Simulation summary

Crystal; Symmetry; System; Functional; Result
FePd3Au; Cmcm; -; HSE; volume 15.2 Å³ per atom
Cu₂Sn; No. 194; -; MS-PBEl; density of states within about 0.2 eV of the Fermi level 0.294 states/eV per atom
Ca₂Ni₆SnC; No. 166; -1.2% (0001) biaxial strain; r²SCAN; "energy relative to the unstrained cell 2.310 meV/atom; mean in-plane stress, positive in tension -2.136 GPa"
Pb3Si5C6Ge2; P3m1; -; rev-vdW-DF2; volume 16.1 Å³ per atom
La₄Ir₃Zn; No. 25; uniaxially strained by +3% along [100]; SG4; volume 23.9 Å³ per atom
Zr₂Pd₂InP; No. 122; -; PET-OMAD-S (machine-learned potential); formation energy -0.71 eV per atom
Sb₄Te₂S; No. 166; -; LDA; "elastic constant C44 43.62 GPa; Poisson's ratio (Hill average) 0.257"
Hf5ZrSn2Ge; Amm2; -2.4% uniaxial strain along [010]; SevenNet-0 (machine-learned potential); volume 21.6 Å³ per atom